Calculated properties

LDA gives a neutral Se vacancy in a sheet of Ge2SSe (32-atom cell) an electron affinity (EA) of 3.99 eV.

HSE06 gives a neutral As vacancy (next to 4 B) in InB5P3As3 (space group Cm) (36-atom cell, from the pure elements) (remark: doubtful: it includes the strain energy of another functional's geometry) a formation enthalpy of 4.57 eV.

r2SCAN gives a (110) film of MgYPdAu (about 12 Å thick, with Ag for the outermost Au) an electron work function of 3.40 eV.

PBEsol gives a (11-20)-oriented film of InTi2N (ca. 9 Å thick, in the ordered crystal's own setting, outermost In sites occupied by Tl) a density of electronic states g(E) within roughly 0.2 eV on either side of the Fermi level of 0.581 states/eV per atom.